First-principles data

[r2SCAN+rVV10] isolated Cu adatom on W(110) whose top layer contains Cr at a fraction of 1/4 (remark: this method missed its lab check on metal adatoms; the slab's magnetism may be an artefact; the added element's arrangement is assumed): Eb of the adatom relative to the free atom (negative = bound) = -3.972 eV
[PBEsol] single Cu atom adsorbed on Ru(0001) with 1/4 of the top-layer Ru atoms replaced by Cu (remark: the same calculation in r2SCAN+rVV10 missed its lab check on metal adatoms; the added element's arrangement is assumed): Eb of the adatom relative to the free atom (negative = bound) = -3.558 eV
[RPBE] single molybdenum adatom on molybdenum (110) with tin on a quarter of the top-layer lattice sites (remark: the same calculation in r2SCAN+rVV10 missed its lab check on metal adatoms; the added element's arrangement is assumed): Eb of the adatom relative to the free atom (negative = bound) = -3.978 eV
[r2SCAN+rVV10] isolated Zn adatom on Co(0001) (remark: this method missed its lab check on metal adatoms): Eb of the adatom relative to the free atom (negative = bound) = -1.764 eV
[RPBE] single Mo adatom on 1 ML pseudomorphic Cu/Rh(111) (remark: the same calculation in r2SCAN+rVV10 missed its lab check on metal adatoms; the adatom is metastable, as it's lower once it enters or rearranges the surface; it's partly embedded in the top layer; the added element's arrangement is assumed): Eb of the adatom relative to the free atom (negative = bound) = -2.754 eV
[RPBE] isolated Co adatom on Cu(111) under 3% biaxial tensile strain (remark: the same calculation in r2SCAN+rVV10 missed its lab check on metal adatoms): Eb of the adatom relative to the free atom (negative = bound) = -2.347 eV
[PBEsol] isolated Cu adatom on Ta(110) whose top layer contains In at a fraction of 1/4 (remark: the same calculation in r2SCAN+rVV10 missed its lab check on metal adatoms; the added element's arrangement is assumed): Eb of the adatom relative to the free atom (negative = bound) = -3.832 eV
[RPBE] a single Ni adatom on bare θ-TaN(0001), ending in Ta (remark: the same calculation in r2SCAN+rVV10 missed its lab check on metal adatoms): Eb of the adatom relative to the free atom (negative = bound) = -4.559 eV
[HSE06+D3(BJ)//r2SCAN+rVV10] single Cr adatom on H-terminated Si(111) (one H per surface Si atom) (remark: the same calculation in r2SCAN+rVV10 missed its lab check on metal adatoms; may depend on the cell and k-mesh): Eb of the adatom relative to the free atom (negative = bound) = -0.967 eV
[r2SCAN+rVV10] a single Pt adatom on bare TiN(111), ending in Ti (remark: this method missed its lab check on metal adatoms; the program warned about an electronic state; the slab's magnetism may be an artefact): Eb of the adatom relative to the free atom (negative = bound) = -7.127 eV